DFT results

We ran r2SCAN on hafnium diboride (HfB₂) (space group P6/mmm, no. 191) (at 16 GPa) and found that its density of states within about 0.2 eV of the Fermi level is 0.084 states/eV per atom.

When Nb₃Mo₃NiAl (space group Pmm2, no. 25) is calculated with vdW-DF-C09, the density of states within about 0.2 eV of the Fermi level is 1.236 states/eV per atom.

When lead ferrotantalate (Pb₂FeTaO₆) (space group P4/mmm, no. 123) (using the Ba₂FeTaO₆ cell parameters) is calculated with PBE (remark: doubtful: the average over energy may be far from the value at the Fermi level itself, and can even change the other way), the density of states within about 0.2 eV of the Fermi level is 0.246 states/eV per atom and the spin polarisation near the Fermi level is -59.08 %.

We ran LDA on Co₂PtNi (space group Pmmm, no. 47) and found that its density of states within about 0.2 eV of the Fermi level is 1.182 states/eV per atom, its mean Fermi velocity is 2.790 10⁵ m/s, its spin polarisation near the Fermi level is -68.59 % and its largest spin moment on one atom is 1.711 μB.